Computed values

Compound; Space group; Functional; Computed bandgap [eV]
HgBeS2; R3m; HSE06@PBE; 1.87
Pt5S5O3; Cm, #8; LDA; 0.00